beta-Si3N4 (P63/m), interstitial H next to interstitial O, net spin 1 μB at charge 0 and 0 μB at charge -1, in a metastable form at charge -1 / HSE06 (remark: one charge is never the lowest (negative U); such energies were too low in their lab check) / vertical photoluminescence energy for electron capture at charge 0: 2.88 eV / optical ionization energy (vertical) for hole detrapping from charge 0: 2.88 eV
diamond-cubic Ge (Fd-3m, no. 227), nearest-neighbor Ga_Ge–V_Ge pair, total spin moment of 0 μB in the -1 charge state and 1 μB in the -2 charge state / HISS (remark: the spin is unsure; such values missed their lab check) / vertical photoluminescence energy for electron capture at charge -1: 0.47 eV / vertical absorption energy for exciting an electron from the defect at charge -2 to the conduction band: 0.63 eV / vertical photoluminescence energy for hole capture at charge -2: 0.43 eV / optical ionization energy (vertical) for hole detrapping from charge -1: 0.59 eV
m-HfO2, As_Hf, total spin moment of 0 μB in the +1 charge state and 1 μB in the 0 charge state / HSE06 (remark: one charge is never the lowest (negative U); such energies were too low in their lab check) / vertical photoluminescence energy for electron capture at charge +1: 0.72 eV / vertical absorption energy for exciting an electron from the defect at charge 0 to the conduction band: 4.94 eV
monoclinic O2Zr (P21/c, no. 14), Li_Zr, total spin moment of 1 μB in the -2 charge state and 0 μB in the -3 charge state / HISS (remark: one charge is never the lowest (negative U); the host also self-traps holes; such values missed their lab check) / vertical photoluminescence energy for hole capture at charge -3: 0.33 eV / optical ionization energy (vertical) for hole detrapping from charge -2: 3.61 eV
α-Al2O3 (R-3c), Cr on Al's site, net spin 1 μB at charge +2 and 2 μB at charge +1 / HSE06 (remark: such energies were too low in their lab check) / vertical photoluminescence energy for electron capture at charge +2: 6.66 eV / optical ionization energy (vertical) for hole detrapping from charge +2: 1.45 eV
beta-Ga2O3 (C2/m), vacancy of Ga, on the Ga site with 4 O neighbours at a mean 1.84 Å, net spin 2 μB at charge -1 and 1 μB at charge -2, in a metastable form at charge -1 / HISS (remark: one charge is never the lowest (negative U); the host also self-traps holes; such values missed their lab check) / vertical photoluminescence energy for hole capture at charge -2: 0.71 eV / optical ionization energy (vertical) for hole detrapping from charge -1: 3.67 eV
alpha-quartz SiO2 (P3221), vacancy of Si, net spin 1 μB at charge -3 and 0 μB at charge -4, in a metastable form at charge -3 / HISS (remark: an unsure charge correction; such values missed their lab check) / vertical photoluminescence energy for electron capture at charge -3: 1.68 eV / optical ionization energy (vertical) for hole detrapping from charge -3: 7.29 eV
4H-CSi, Cl_C, at a hexagonal (h) C lattice site, total spin moment 0 μB in the +3 charge state and 1 μB in the +2 charge state, a metastable rather than ground state in the +3 charge state / HSE06 (remark: such energies were too low in their lab check) / vertical photoluminescence energy for electron capture at charge +3: 1.02 eV / vertical absorption energy for exciting an electron from the defect at charge +2 to the conduction band: 1.95 eV / vertical photoluminescence energy for hole capture at charge +2: 1.19 eV / optical ionization energy (vertical) for hole detrapping from charge +3: 2.12 eV
HfO4Zr (Pc, no. 7), Mn_Hf, total spin moment of 4 μB in the -1 charge state and 5 μB in the -2 charge state / HISS (remark: the host also self-traps holes; such values missed their lab check) / vertical photoluminescence energy for hole capture at charge -2: 1.51 eV / optical ionization energy (vertical) for hole detrapping from charge -1: 4.77 eV
C (Fd-3m), Ga on C's site, net spin 1 μB at charge 0 and 0 μB at charge -1 / HSE06 (remark: such energies were too low in their lab check) / vertical photoluminescence energy for electron capture at charge 0: 4.05 eV / vertical absorption energy for exciting an electron from the defect at charge -1 to the conduction band: 4.51 eV / vertical photoluminescence energy for hole capture at charge -1: 0.79 eV / optical ionization energy (vertical) for hole detrapping from charge 0: 1.25 eV
wurtzite GaN, Be_Ga, total spin moment of 1 μB in the 0 charge state and 0 μB in the -1 charge state / HSE06 (remark: this level is far from its measurements; such energies were too low in their lab check) / vertical photoluminescence energy for electron capture at charge 0: 1.58 eV / optical ionization energy (vertical) for hole detrapping from charge 0: 1.63 eV
diamond cubic Si (Fd-3m), Au on Si's site next to interstitial F, net spin 0 μB at charge +2 and 1 μB at charge +1 / DD-r2SCAN (remark: it has rearranged away from the named sites; such values missed their lab check) / vertical photoluminescence energy for electron capture at charge +2: 0.96 eV / optical ionization energy (vertical) for hole detrapping from charge +2: 0.19 eV
zinc-blende SiGe (F-43m), interstitial C, an ordered alloy, net spin 0 μB at charge 0 and 1 μB at charge -1 / HISS (remark: such values missed their lab check) / vertical photoluminescence energy for electron capture at charge 0: 0.23 eV / vertical absorption energy for exciting an electron from the defect at charge -1 to the conduction band: 0.45 eV / vertical photoluminescence energy for hole capture at charge -1: 0.91 eV / optical ionization energy (vertical) for hole detrapping from charge 0: 1.12 eV
GaInO4Zn (P2/m, no. 10), V_Zn, cation-ordered cell, M = 0 μB at charge 0, M = 1 μB at charge -1, metastable structure in charge state 0 / r2SCAN (remark: one charge is never the lowest (negative U); may be a broken-symmetry spin state; such energies were too low in their lab check) / vertical photoluminescence energy for electron capture at charge 0: 1.39 eV / optical ionization energy (vertical) for hole detrapping from charge 0: 0.40 eV